First-principles data

With r²SCAN, we obtain for tetragonal AlGaCr [No. 131] a number of electrons in occupied 3d states per Cr atom of 5.2, a centroid of the occupied Cr 3d PDOS (EF = 0) of -2.77 eV, a number of electrons in occupied 4s states per Ga atom of 1.1, a centroid of the occupied Ga 4s PDOS (EF = 0) of -7.23 eV, a number of electrons in occupied 4p states per Ga atom of 2.2 and a centroid of the occupied Ga 4p PDOS (EF = 0) of -3.66 eV.
With r²SCAN, we obtain for rhombohedral Pu3AgRb2O12 [No. 166] a valence-band effective DOS at 300 K of 1.5e+21 cm^-3, an energy separation to the next valence band of the same spin of 0.00 eV and an energy offset to the valence-band maximum of the other spin channel of 0.00 eV.
Calculations on orthorhombic In4RuCa [No. 51] with r²SCAN yield a ⟨V_Bader⟩(Ca) of 15.5 Å³, a ⟨V_Bader⟩(Ru) of 22.0 Å³ and a ⟨V_Bader⟩(In) of 25.5 Å³.
Calculations on La8Si3Te4S [R-3m] with r²SCAN+rVV10 yield an Im ε_inter at ħω = 0.5 eV of 2.0, an Im ε_inter at ħω = 0.75 eV of 1.4, an Im ε_inter at ħω = 1 eV of 4.7, an Im ε_inter at ħω = 1.25 eV of 9.2, an Im ε_inter at ħω = 1.5 eV of 9.3 and an Im ε_inter at ħω = 2 eV of 7.0.
Calculations on trigonal CdCuNaS2 [No. 156] with r²SCAN shifted to the HSE06 gap yield a refractive index n (λ → ∞) of 2.36, a high-frequency relative permittivity of 5.57, a n at 589 nm of 2.40, a double refraction at long wavelengths of 0.148, a birefringence (λ = 589 nm) of 0.035 and a lowest photon energy with direct absorption coefficient α_dir ≥ 1 μm⁻¹ of 1.25 eV.
With r²SCAN, we obtain for V5Si3N [P63/mcm] a number of electrons in occupied 3d states per V atom of 4.0, a centroid of the occupied V 3d PDOS (EF = 0) of -2.41 eV, a number of electrons in occupied 3p states per Si atom of 3.0, a centroid of the occupied Si 3p PDOS (EF = 0) of -4.02 eV, a number of electrons in occupied 2p states per N atom of 4.0 and a centroid of the occupied N 2p PDOS (EF = 0) of -6.01 eV.
Calculations on monoclinic NaBrO4·H2O [No. 15] with r²SCAN yield a number of electrons in occupied 1s states per H atom of 0.3, a barycentre of the filled part of the H 1s band referenced to the valence band edge Ev of -5.80 eV, a number of electrons in occupied 4p states per Br atom of 1.6, a barycentre of the filled part of the Br 4p band referenced to the valence band edge Ev of -5.96 eV, a number of electrons in occupied 2p states per O atom of 4.8 and a barycentre of the filled part of the O 2p band referenced to the valence band edge Ev of -1.97 eV.
With r²SCAN, we obtain for ilmenite-type SnZnO3 [No. 148] a principal EFG component Vzz at the O site of -6.15 ×10²¹ V/m², a (Vxx − Vyy)/Vzz at the O site of 0.40, an absolute value of eQV_zz/h at the oxygen nucleus of 3.81 MHz and a maximum oxygen nuclear quadrupole resonance (NQR) frequency of 1.11 MHz.
With r²SCAN, we obtain for Zr2Pd3Zn2 [C2/m] a bare plasma frequency ωpl of 3.55 eV, a Fermi velocity vF (rms) of 3.78 ×10⁵ m/s, a bulk resistivity × electron mean free path of 16.0 ×10⁻¹⁶ Ω m², a minimum unscreened plasma frequency of 3.19 eV, a Drude plasma energy (maximum over directions) of 3.77 eV and a ρλ along the most favorable axis of 13.9 ×10⁻¹⁶ Ω m².
Calculations on tetragonal RuScYSi2 [No. 119] with r²SCAN yield an elastic modulus c11 of 161 GPa, an elastic modulus c12 of 121 GPa, an elastic modulus c13 of 82.2 GPa, an elastic modulus c33 of 248 GPa, an elastic modulus c44 of 77.0 GPa and an elastic modulus c66 of 61.4 GPa.
With r²SCAN, we obtain for orthorhombic SnAg3 [No. 44] an elastic modulus c11 of 99.9 GPa, an elastic modulus c12 of 69.6 GPa, an elastic modulus c13 of 76.2 GPa, an elastic modulus c22 of 132 GPa, an elastic modulus c23 of 68.4 GPa and an elastic modulus c33 of 111 GPa.
Calculations on hexagonal GaNa3K6Sb4 [No. 194] with r²SCAN+rVV10 shifted to the HSE06 gap yield a refractive index n (λ → ∞) of 2.65, a high-frequency relative permittivity of 7.00, a n at 589 nm of 3.53, a double refraction at long wavelengths of 0.372, a birefringence (λ = 589 nm) of 0.888 and a lowest photon energy with direct absorption coefficient α_dir ≥ 1 μm⁻¹ of 1.51 eV.
With r²SCAN, we obtain for tetragonal ZnCu2Fe [No. 99] an unscreened free-carrier plasma energy ħω_p of 6.70 eV, a lowest plasmon energy ħω_pl of 11.76 eV, a −ε′/ε″ (633 nm) of 0.68, a solar absorptance of an opaque sample of 31 %, a T_vis of a 10 nm film of 35 % and a width of the hyperbolic region of 0.00 eV.
Calculations on triclinic Ag2BaSiSeS3 [No. 1] with r²SCAN shifted to the HSE06 gap yield a calculated onset–gap separation (E_onset − E_gap) of 1.31 eV, a lowest photon energy with direct absorption coefficient α_dir ≥ 10 μm⁻¹ of 3.59 eV, a direct-transition absorption coefficient α(589 nm) of 0.045 per μm and an ideal solar cell efficiency η (thickness L = 0.5 μm, direct absorption) of 4.6 %.
With r²SCAN, we obtain for tetragonal Al2CuPtY [No. 107] a CIELAB lightness L* of 82, an a* of 2, a b* (CIELAB color) of 11 and a C* (CIELAB color) of 11.
With r²SCAN, we obtain for monoclinic PtPd4Ni [No. 12] a bulk modulus of 193 GPa.
With r²SCAN, we obtain for monoclinic GaY4TeS2 [No. 10] a number of electrons in occupied 4d states per Y atom of 2.1, a centroid of the occupied Y 4d PDOS (EF = 0) of -3.17 eV, a number of electrons in occupied 4s states per Ga atom of 1.2, a centroid of the occupied Ga 4s PDOS (EF = 0) of -6.13 eV, a number of electrons in occupied 4p states per Ga atom of 2.5 and a centroid of the occupied Ga 4p PDOS (EF = 0) of -1.29 eV.
With r²SCAN, we obtain for rhombohedral Pd6Ba2AsP [No. 166] a principal EFG component Vzz at the Ba site of -3.20 ×10²¹ V/m², a (Vxx − Vyy)/Vzz at the Ba site of 0.00, an absolute value of eQV_zz/h at the barium nucleus of 18.3 MHz, a maximum barium nuclear quadrupole resonance (NQR) frequency of 9.14 MHz, a principal EFG component Vzz at the As site of -4.05 ×10²¹ V/m² and a (Vxx − Vyy)/Vzz at the As site of 0.00.
Calculations on monoclinic RhBa2F8 [No. 12] with HSE06 yield a calculated min. direct gap of 2.36 eV.
With r²SCAN, we obtain for tetragonal Ga3Pt4NiSr2 [No. 115] a ⟨V_Bader⟩(Sr) of 17.3 Å³, a ⟨V_Bader⟩(Ni) of 14.0 Å³, a ⟨V_Bader⟩(Pt) of 24.5 Å³ and a ⟨V_Bader⟩(Ga) of 14.5 Å³.
With r²SCAN, we obtain for orthorhombic In2AgCa3 [No. 65] a closest Ca–Ag contact distance of 3.17 angstrom and a closest Ca–In contact distance of 3.29 angstrom.
With r²SCAN, we obtain for orthorhombic TaTi3C4 [No. 65] a bulk modulus of 282 GPa.
Calculations on tetragonal Zn4MnZr5 [No. 123] with r²SCAN yield an E_form of -0.25 eV/atom.
Calculations on tetragonal Cu4Zr3 [No. 139] with r²SCAN yield a spontaneous magnetization of 0.038 T and a spin polarisation P(EF) of -7 %.
Calculations on Na2CdPaSe4 [P2/m] with r²SCAN+rVV10 shifted to the HSE06 gap yield a calculated onset–gap separation (E_onset − E_gap) of 0.15 eV, a lowest photon energy with direct absorption coefficient α_dir ≥ 10 μm⁻¹ of 4.21 eV, a direct-transition absorption coefficient α(589 nm) of 0.017 per μm and an ideal solar cell efficiency η (thickness L = 0.5 μm, direct absorption) of 11.4 %.
With r²SCAN, we obtain for tetragonal MgFr2H4 [No. 139] a Bader partial charge averaged over Fr sites of 0.76 e, a Bader partial charge averaged over Mg sites of 1.64 e and a Bader partial charge averaged over H sites of -0.79 e.
Calculations on monoclinic Al2PdLa2 [No. 12] with r²SCAN yield a spectral reflectance R(λ) at 450 nm of 59 %, a spectral reflectance R(λ) at 550 nm of 59 %, a spectral reflectance R(λ) at 633 nm of 58 % and a spectral reflectance R(λ) at 650 nm of 57 %.
Calculations on rhombohedral C27H34N6RuSi3 [No. 146] with r²SCAN+rVV10 yield an elastic modulus c11 of 13.6 GPa, an elastic modulus c12 of 6.2 GPa, an elastic modulus c13 of 8.0 GPa, an elastic modulus c33 of 11.2 GPa, an elastic modulus c44 of 6.7 GPa and an elastic modulus c14 of -2.3 GPa.
Calculations on trigonal TiAgKF6 [No. 149] with r²SCAN with spin–orbit coupling yield a r²SCAN bandgap including SOC of 2.83 eV.
With r²SCAN, we obtain for monoclinic Pt3Pd2B2 [No. 12] a D(EF) of 0.35 per eV per atom.
With r²SCAN, we obtain for tetragonal NaZnO3H3 [No. 106] a shear modulus μ of 20.1 GPa, a Young's modulus E of 51.9 GPa, a Poisson's ratio ν of 0.29, a crystal density of 3.05 g/cc, a K of 38.8 GPa and a universal anisotropic index of 0.36.
With r²SCAN+rVV10, we obtain for triclinic UAg2Y2Se6 [No. 2] a ⟨V_Bader⟩(Ag) of 20.5 Å³, a ⟨V_Bader⟩(Y) of 15.2 Å³, a ⟨V_Bader⟩(U) of 20.4 Å³ and a ⟨V_Bader⟩(Se) of 33.6 Å³.